DFT results

Crystal	Case	Theory	Remark	Shortest Ar-Ru distance from the solute [Å]	Shortest Ar-Cu distance from the solute [Å]	Bader charge of the Ar solute [e]	Voronoi volume of the Ar solute [Å³]
Ar solute atom at a CSL interface of Cu(111) and Ru(0001)	energetically most stable site, one solute per 0.72 nm², matched 13:12 in surface cells, 16.1° rotated, Ru at -2.7% and -2.7% strain	r2SCAN	an idealized interface, with no sites tried inside the Ru	2.42	2.66	-0.14	14.3